First-principles data

- TiMn6Sn6 (P6/mmm): r2SCAN meta-GGA magnitude of the Mn quadrupole coupling constant 31.6 MHz, highest Mn NQR frequency 9.26 MHz
- La2CuZnAl6 (P4mm): r2SCAN meta-GGA magnitude of the Zn quadrupole coupling constant 0.504 MHz, highest Zn NQR frequency 0.151 MHz
- K2ZrTe3O12 (R-3m): r2SCAN meta-GGA magnitude of the Zr quadrupole coupling constant 17.4 MHz, highest Zr NQR frequency 5.23 MHz, Te-site Vzz -18.0 ×10²¹ V/m², η of the EFG at Te 0.26
- La6CoPdPt2 (R3): r2SCAN meta-GGA magnitude of the Pd quadrupole coupling constant 105 MHz, highest Pd NQR frequency 31.4 MHz
- Ti4TaC4 (I4/m): r2SCAN meta-GGA magnitude of the Ta quadrupole coupling constant 4860 MHz, highest Ta NQR frequency 1041 MHz, C-site Vzz -0.56 ×10²¹ V/m², η of the EFG at C 0.13
- Sc2PtIn (P4/mmm): r2SCAN meta-GGA magnitude of the In quadrupole coupling constant 113 MHz, highest In NQR frequency 18.9 MHz
- C24H32CuN8O4S2 (P-1): r²SCAN+rVV10 magnitude of the S quadrupole coupling constant 35.8 MHz, highest S NQR frequency 17.9 MHz
- Ba5Sb2O2 (C2/m): r²SCAN+rVV10 magnitude of the O quadrupole coupling constant 0.516 MHz, highest O NQR frequency 0.145 MHz
- K2CuF8 (C2/m): r2SCAN meta-GGA magnitude of the Cu quadrupole coupling constant 66.1 MHz, highest Cu NQR frequency 33.1 MHz
- HfNbFeSi2 (C2/m): r2SCAN meta-GGA magnitude of the Nb quadrupole coupling constant 46.7 MHz, highest Nb NQR frequency 7.31 MHz, Fe-site Vzz 4.71 ×10²¹ V/m², η of the EFG at Fe 0.17
- SrNiPdAs2 (I4/mmm): r2SCAN meta-GGA magnitude of the Ni quadrupole coupling constant 6.12 MHz, highest Ni NQR frequency 3.06 MHz
- TaVSe4 (C2/m): r²SCAN+rVV10 magnitude of the V quadrupole coupling constant 7.13 MHz, highest V NQR frequency 1.53 MHz